Formula  System  Method  Remark  Result
C at the Σ9 (111)/(-1-15)[1-10] ATGB of fcc Cu  one solute atom per 1.00 nm²  GGA-PBEsol  only its sign in r2SCAN was checked against measurements  Rice-Wang ΔW_sep per solute, most favorable free-surface site on either side of the fracture (< 0 embrittling) -0.32 eV
Lu-doped wurtzite AlN with Lu on 8.33% of cation sites  stress-free, one quasi-random Al44Lu4N48 cell, lowest unconstrained path found for polarization reversal in 48 formula units  r2SCAN+rVV10  -  average volume per cation in the transition-state structure 21.96 Å^3; c/a at the transition state 1.591; calculated Eg (at the transition state) 3.96 eV
a-In–Ga–Zn–O with cation ratio In:Ga:Zn = 2:1:2  Zn atom (bonded to 4 O; 3.56 Å from the defect) at interstitial H (charge +1; as a hydroxyl; nearest metals Ga at 2.3 Å, Zn at 2.4 Å, Ga at 2.5 Å, Ga at 2.9 Å and In at 3.3 Å)  HSE06 on r2SCAN geometries  such values missed their lab check; a learned potential made the glass; includes a lasting rearrangement of the glass  ⁶⁷Zn quadrupole coupling C_Q (eQV_zz/h) 25.7 MHz
hydroxylated alpha-phase Al2O3 (0001) with 15.3 × 10¹⁴ bridging OH groups per cm²  Zr atom (in Cl3Zr; bonded to 3 Cl, and to 3 O of the surface) of the adsorbed product of the step O-H* + ZrCl4 → O-ZrCl3* + HCl, coverage 0.73 per nm²  HSE06 ΔSCF on r2SCAN+rVV10 geometries  not checked against measurements; the product may have lower forms; less sure for a transition metal in a compound  Zr 3d5/2 XPS peak shift in binding energy, referenced to Zr with 4 bonded Cl neighbours in ZrCl4 vapour -3.03 eV